Simulation summary

| formula | space group | method | result |
|---|---|---|---|
| MoV2O8 | Cmm2, #35 | r²SCAN+rVV10 | percent change of axes for 1 percent of volume (a) 0.06; percent change of axes for 1 percent of volume (b) 0.05; percent change of axes for 1 percent of volume (c) 0.89 |
| Bi2Ca2Ba | P-3m1, #164 | r²SCAN+rVV10 | percent change of axes for 1 percent of volume (a) 0.26; percent change of axes for 1 percent of volume (c) 0.47 |
| Tl2Cs3Cl9 | R-3c, #167 | r²SCAN+rVV10 | percent change of axes for 1 percent of volume (a) 0.29; percent change of axes for 1 percent of volume (c) 0.43 |
| CuSrSF | P4/nmm, #129 | r²SCAN | percent change of axes for 1 percent of volume (a) 0.30; percent change of axes for 1 percent of volume (c) 0.40 |
| Fe5Si | P-3m1 | r²SCAN | percent change of axes for 1 percent of volume (a) 0.36; percent change of axes for 1 percent of volume (c) 0.28 |
| Ba8Sb4H2O | I4/mmm, #139 | r²SCAN+rVV10 | percent change of axes for 1 percent of volume (a) 0.33; percent change of axes for 1 percent of volume (c) 0.33 |
| Ba3Bi2(PO4)4 | C2/c | r²SCAN | percent change of axes for 1 percent of volume (a) 0.54; percent change of axes for 1 percent of volume (b) 0.08; percent change of axes for 1 percent of volume (c) 0.28 |
| alphaII-VO5P | - | r²SCAN+rVV10 | percent change of axes for 1 percent of volume (a) 0.12; percent change of axes for 1 percent of volume (c) 0.76 |
| Nb2C | Pnma, #62 | r²SCAN | percent change of axes for 1 percent of volume (a) 0.32; percent change of axes for 1 percent of volume (b) 0.34; percent change of axes for 1 percent of volume (c) 0.34 |
| CuCeGe | P63/mmc, #194 | r²SCAN | percent change of axes for 1 percent of volume (a) 0.27; percent change of axes for 1 percent of volume (c) 0.46 |
| C14 NbCo2 | P63/mmc | r²SCAN | percent change of axes for 1 percent of volume (a) 0.31; percent change of axes for 1 percent of volume (c) 0.39 |
| CuAu-ordered CuInTe2 | P-4m2 | r²SCAN+rVV10 | percent change of axes for 1 percent of volume (a) 0.35; percent change of axes for 1 percent of volume (c) 0.31 |